formula; functional; remark; thermochemical threshold energy at 0 K [eV]
the gas-phase dissociative ionization e⁻ + IrCl(OH) → Ir(OH) + Cl⁺ + 2 e⁻; PBE0-D3(BJ)//ωB97X-D3(BJ); not checked against measurements; 17.05
the gas-phase dissociative ionization e⁻ + NiCl2(AsH3) → NiCl(AsH3)⁺ + Cl + 2 e⁻; B2GP-PLYP-D3(BJ)//ωB97X-D3(BJ); not checked against measurements; 11.14